DFT results

At the rev-vdW-DF2 level, adsorbed MoO2F2 on Mo(110) with preadsorbed CH3 at 7.1 per nm² (slab area 1.12 × 10⁻¹⁴ cm² per cell) (remark: this method missed its lab check on clean surfaces) shows an adsorption energy (negative if bound) of -3.02 eV.
At the RPBE//rev-vdW-DF2 level, adsorbed SiF3CH3 on Si/Ti-terminated Ti5Si3(0001) (remark: the same calculation in rev-vdW-DF2 missed its lab check; the program warned about an electronic state) shows an adsorption energy (negative if bound) of -0.38 eV and a formation energy (against CH4(g), SiH4(g), HF(g) and H2(g)) of -3.76 eV.
According to rev-vdW-DF2, RhH(PF3)4 adsorbed on Rh(111) precovered with 1.9 PF3 per nm² (1.57 nm² cell) (remark: this method missed its lab check on clean surfaces) has an adsorption energy (negative if bound) of -1.90 eV.
According to optB88-vdW//rev-vdW-DF2, N2 coadsorbed with EtCp on Ir(111) (EtCp preadsorbed at 1.9 nm⁻²) (slab area 1.61 × 10⁻¹⁴ cm² per cell) (remark: the same calculation in rev-vdW-DF2 missed its lab check on clean surfaces) has an adsorption energy (negative if bound) of -0.51 eV.
At the RPBE-D3//r2SCAN+rVV10 level, ZrCl4 on Cl- and NH-terminated β-Si3N4(0001) (6.0 and 6.0 per nm², respectively) (not dissociated, surface concentration 0.67E14 cm-2) (remark: not checked against measurements) shows an adsorption energy (negative if bound) of -0.33 eV.
At the rev-vdW-DF2 level, CH3Cl adsorbed on Al/Cu-terminated η2-CuAl(001) (axes b < c < a) (remark: this method missed its lab check) shows an adsorption energy (negative if bound) of -0.44 eV and a formation energy (against CH4(g), HCl(g) and H2(g)) of 0.40 eV.
According to HSE06-D3//r2SCAN+rVV10, Cl2 on hydroxylated m-HfO2 (-111) with 2.3 on-top OH, 2.3 bridging OH and 2.3 co-adsorbed H2O molecules per nm² (not dissociated, surface concentration 0.76E14 cm-2) (remark: not checked against measurements) has an adsorption energy (negative if bound) of -0.65 eV.
According to rev-vdW-DF2, SiHCl3 adsorbed on Si-terminated IrSi(011) (axes b < a < c) precovered with 2.5 CH2CHCH2 per nm² (1.57 nm² cell) (remark: this method missed its lab check on clean surfaces) has an adsorption energy (negative if bound) of -0.38 eV and a change in adsorption energy from the clean surface (positive if weaker) of 0.09 eV.
At the r2SCAN+rVV10 level, SiH(NMe2)3 adsorbed on fluorinated rutile TiO2(110), with 5.2 terminal F and 5.2 bridging F per nm² (not dissociated, surface concentration 0.87E14 cm-2) (remark: not checked against measurements; the gap nearly closes, so it's sensitive to the cell and method; depends on the slab's thickness; the surface is metastable, as it has a lower form; at best metastable, as a reacted form is lower in r2SCAN+rVV10) shows an adsorption energy (negative if bound) of -1.22 eV.
According to optB88-vdW//rev-vdW-DF2, HI adsorbed on Ru(0001) precovered with 9.8 CO per nm² (1.02 nm² cell) (remark: the same calculation in rev-vdW-DF2 missed its lab check on clean surfaces) has an adsorption energy (negative if bound) of -0.58 eV.
According to optB88-vdW//rev-vdW-DF2, Ni(iPr-dad)2 adsorbed on Ni/Si-terminated NiSi(111) precovered with 3.9 I per nm² (1.54 nm² cell, iPr-dad: 1,4-diisopropyl-1,4-diazabutadiene) (remark: the same calculation in rev-vdW-DF2 missed its lab check on clean surfaces) has an adsorption energy (negative if bound) of -1.56 eV.
According to RPBE-D3//r2SCAN+rVV10, dicobalt hexacarbonyl tert-butylacetylene adsorbed on hydroxylated bixbyite In2O3(111), with 3.4 bridging OH per nm² (not dissociated, surface concentration 0.56E14 cm-2) (remark: not checked against measurements; a bond of the surface opens) has an adsorption energy (negative if bound) of -0.55 eV.